First-principles data

[HSE06 on r2SCAN geometries] amorphous InGaZnO4 (a-InGaZnO4), Zn atom (with a share of the trapped electrons; neighbours O at 1.98, 1.99 and 2.17 Å; nearest metal In at 2.57 Å; 1.68 Å from the defect) at an O vacancy (charge 0; the missing O was bonded to 3 In and 1 Zn; nearest metals In at 1.7 Å, Zn at 1.7 Å, In at 2.3 Å, In at 2.6 Å and Ga at 3.6 Å) (remark: such values missed their lab check; a learned potential made the glass): quadrupole coupling C_Q of ⁶⁷Zn = 23.7 MHz, field-gradient asymmetry η = 0.18